Simulation summary

Q: What does LAK on r²SCAN geometries give for an In atom (bonded to 6 O; 3.91 Å from the defect) at an O vacancy holding one H (charge -1; as H on metal; the missing O was bonded to 2 In and 1 Ga; nearest metals Ga at 1.7 Å, In at 1.8 Å, In at 2.2 Å, Ga at 3.3 Å and Zn at 3.5 Å) in a-InGaZnO4 cooled at a rate of 3 × 10¹² K/s (remark: such values missed their lab check, which had only other elements; a learned potential made the glass; it may ionize in a larger cell; metals trap two of the electrons, and in HSE06 such forms are almost never as stable as charge +1)?
A: The ¹¹⁵In NQCC (C_Q) is 100 MHz.